DFT results

rev-vdW-DF2 predicts that Li substituting for Bi in skippenite (Bi2Se2Te) (space group R-3m) (1 in 14) has a substitution energy E_sub of 0.02 eV.

HISS+SOC gives the (112̄0) face of rhombohedral NZnZr₂ (space group R3̄m, No. 166) (film 6.5 angstroms in thickness) a calculated bandgap of 0.00 eV.

HSE06 gives the (010) face of orthorhombic InN₄Sc₃ (space group Pmmn, No. 59) (film 11.3 angstroms in thickness) (remark: doubtful: it includes the strain energy of another functional's geometry) a surface energy per unit area of 1.17 J/m2.

PET-OMat-S (machine-learned potential) predicts that the (100) face of tetragonal CaMnRuSi₂ (space group I4̄m2, No. 119) (film 4.0 angstroms in thickness) has a surface energy per unit area of 1.61 J/m2.